Simulation summary

1. IrCu3H6 (space group P-31c): DFT-r2SCAN D_calc 6.58 g/cm3, energy relative to competing phases 46 meV/atom, cohesive energy of the solid 3.24 eV/atom